VMgO₃ (P-1)
functional: r2SCAN
max. atomic moment: 0.73 μB
saturation magnetization: 0.00 T
magnetic energy difference ΔE = E_other − E_FM (lowest-energy other order): -15 meV per magnetic atom

MoVFeO₇ (P-1)
functional: the RPA on the spins' coupling (on r2SCAN+U's orbitals)
RPA ferromagnetic stabilization energy: -6 meV per magnetic atom